cleavage of the Ge-H bond in GeH(GeH3)2-H (Ge cluster model) by aqueous OH⁻, 4 further explicit waters, etchant at 1 mol/L, direct path with no adduct
functional: PBE0-D3(BJ)/SMD//B3LYP-D4
remark: this method missed its lab check; the change with temperature is unreliable; ωB97M-V's barriers for Ge and SiGe are far above those from measured etch rates
log10 of the reaction rate per bond in 1/s from the Eyring equation at 80 °C with 1 M etchant: -6.6